Calculated properties

## ordered W0.5Mo0.5Si0.5Ge1.5 in Amm2, orthorhombic, neutral Si antisite on the W site, 36-atom supercell
BEEF-vdW results
density of states within about 0.4 eV of the Fermi level: 0.308 states/eV per atom

## FeSi (iron monosilicide) in Pm-3m, cubic
DFT-LDA results
density of states within about 0.4 eV of the Fermi level: 0.485 states/eV per atom